Computed values

SevenNet-0 (machine-learned potential) gives a neutral O vacancy in Ba2 Br1 Cu1 O2 (R$\bar{3}$m, No. 166) (24-atom cell, from the pure elements) a formation energy of 4.93 eV.
DFT (PBEsol) predicts that a neutral Se vacancy in O2 Sc2 Se1 (I4/mmm, No. 139) (45-atom cell, from the pure elements) (remark: doubtful: it includes the strain energy of another functional's geometry) has a formation energy of 3.58 eV.
DFT-LDA gives neutral antisite Ge on the Sn sublattice (next to 1 Ge and 3 Sn) in ordered Sn$_{0.25}$Ge$_{0.625}$Si$_{0.125}$ (R3m, No. 160) (32-atom cell, from the pure elements) (remark: doubtful: it includes the strain energy of another functional's geometry) a formation energy of -0.16 eV.
SevenNet-0+D3(BJ) (machine-learned potential) predicts that neutral antisite S on the Sn sublattice in Pt2 S6 Sn1 (P$\bar{3}$m1, No. 164) (36-atom cell, from the pure elements) has a formation energy of 2.80 eV.
DFT (PBEsol) gives a neutral Al vacancy (next to 8 Al and 4 Ta) in Al5 Ta3 (P4/mmm, No. 123) (32-atom cell, Ta-rich) a formation energy of 1.19 eV.
DFT (PBE) gives a neutral Zr vacancy in ordered Hf$_{0.5}$Zr$_{0.5}$O$_{2}$ (Pban, No. 50) (24-atom cell, from the pure elements) a formation energy of 15.93 eV.
PET-OMat-S (machine-learned potential) predicts that a neutral Se vacancy (site 1 of 2) in Pt3 S2 Se4 (P$\bar{3}$m1, No. 164) (36-atom cell, from the pure elements) (remark: doubtful: it includes the strain energy of another functional's geometry) has a formation energy of 1.59 eV.
DFT (PBE) gives a neutral Sr vacancy in tetragonal strontium titanate (30-atom cell, from the pure elements) a formation energy of 8.42 eV.
PET-OMat-S (machine-learned potential) predicts that a neutral Y-on-Sc antisite (site 2 of 2) in Sc2YInAl2N6 (P1) (36-atom cell, from the pure elements) has a formation energy of 0.41 eV.
MACE-MPA-0 (machine-learned potential) gives a neutral native N interstitial in ordered Zr$_{0.5}$Ti$_{0.5}$N (R$\bar{3}$m, No. 166) (28-atom cell, from the pure elements) a formation energy of 3.19 eV.
MACE-MPA-0 (machine-learned potential) predicts that a neutral Si vacancy (next to 4 Si) in C1 Si3 (R$\bar{3}$m, No. 166) (32-atom cell, Si-rich) has a formation energy of -0.80 eV.
DFT-LDA predicts that a neutral Hf vacancy (site 3 of 3) in C2 Hf1 Si1 (P3m1, No. 156) (36-atom cell, from the pure elements) (remark: doubtful: it includes the strain energy of another functional's geometry) has a formation energy of 8.55 eV.
r2SCAN meta-GGA gives neutral antisite Ta on the Ni sublattice in Ni2 Si1 Ta3 (Fd$\bar{3}$m, No. 227) (24-atom cell, from the pure elements) (remark: doubtful: it includes the strain energy of another functional's geometry) a formation energy of 2.12 eV.
DFT (PBEsol) gives a neutral Bi-on-Sb antisite in GeBi2Sb2Te7 (P-3m1) (36-atom cell, from the pure elements) (remark: doubtful: it includes the strain energy of another functional's geometry) a formation energy of -0.29 eV.
SevenNet-0 (machine-learned potential) gives a neutral N vacancy in In2NP (P3m1) (36-atom cell, from the pure elements) a formation energy of -0.22 eV.
DFT (PBE) gives a neutral Ti-on-Co antisite in TiCrCo4 (F-43m) (24-atom cell, from the pure elements) a formation energy of -0.16 eV.
DFT (PBEsol) gives a neutral Ge vacancy (next to 3 Ge and 1 Sn) in ordered Sn$_{0.25}$Ge$_{0.75}$ (Fmm2, No. 42) (32-atom cell, Sn-rich) (remark: doubtful: a label or description may not fit the structure that was computed) a formation energy of 1.58 eV.
MACE-MPA-0 (machine-learned potential) gives a neutral Ge interstitial in Ge3Si (C2/m) (under +1% of biaxial strain in the (11-20) plane, 32-atom cell, Si-rich) a formation energy of 2.47 eV.
MS2 predicts that neutral antisite C on the Si sublattice (site 3 of 4) in C5 Si4 Ta1 (P3m1, No. 156) (40-atom cell, from the pure elements) (remark: doubtful: it includes the strain energy of another functional's geometry) has a formation energy of 4.09 eV.
DFT (PBEsol) predicts that a neutral Al vacancy (site 3 of 3) in Al3GaO6 (R3) (40-atom cell, from the pure elements) has a formation energy of 12.30 eV.
WC gives a neutral Si vacancy (site 2 of 5) in Ge5 Si9 (C2, No. 5) (28-atom cell, Si-rich) (remark: doubtful: it includes the strain energy of another functional's geometry) a formation energy of 3.29 eV.
DFT (PBEsol) predicts that a neutral N vacancy (next to 6 Ti) in Hf2Ti3CN4 (R-3m) (40-atom cell, from the pure elements) has a formation energy of 2.77 eV.
DFT-LDA gives a neutral Sc-on-In antisite (site 2 of 3) in ScIn3O6 (R3) (30-atom cell, from the pure elements) (remark: doubtful: it includes the strain energy of another functional's geometry) a formation energy of -5.10 eV.
DFT (PBEsol) gives a neutral N vacancy (site 3 of 4) in ordered Ga$_{0.75}$Al$_{0.25}$N (Cm, No. 8) (32-atom cell, from the pure elements) a formation energy of 4.06 eV.
vdW-DF-cx predicts that a neutral Co vacancy in shandite-type Co$_{3}$Sn$_{2}$S$_{2}$ (28-atom cell, from the pure elements) (remark: doubtful: it includes the strain energy of another functional's geometry) has a formation energy of 0.53 eV.
DFT (PBEsol) gives a neutral Cu vacancy in Ba2 Cu1 Hg1 O4 (P4/mmm, No. 123) (32-atom cell, from the pure elements) a formation energy of 1.41 eV.
r2SCAN meta-GGA predicts that a neutral Pb vacancy in PtHg2GaPb2 (R-3m) (24-atom cell, from the pure elements) (remark: doubtful: it includes the strain energy of another functional's geometry) has a formation energy of 1.15 eV.
SevenNet-0 (machine-learned potential) predicts that a neutral S vacancy in lead sulfide (P6$_{3}$mc, No. 186) (36-atom cell, Pb-rich) (remark: doubtful: it includes the strain energy of another functional's geometry) has a formation energy of 0.53 eV.
revPBE gives neutral antisite Sn on the Te sublattice in Cd1 Se1 Sn1 Te1 (R3m, No. 160) (28-atom cell, from the pure elements) (remark: doubtful: it includes the strain energy of another functional's geometry) a formation energy of 1.29 eV.
DFT (PBE) predicts that neutral F at an interstitial site in magnesium metasilicate (C2/m, No. 12) (30-atom cell, from the pure elements) (remark: doubtful: it includes the strain energy of another functional's geometry) has a formation energy of 1.48 eV.
PBE+D3(BJ) gives neutral H at an interstitial site in ordered Zn$_{0.25}$Cd$_{0.75}$Te (P$\bar{4}$3m, No. 215) (32-atom cell, from the pure elements) (remark: doubtful: it includes the strain energy of another functional's geometry) a formation energy of 2.14 eV.
DFT (PBEsol) gives neutral antisite Pd on the Co sublattice in L12-ordered CoPd$_{3}$ (32-atom cell, Co-rich) (remark: doubtful: it includes the strain energy of another functional's geometry) a formation energy of -0.72 eV.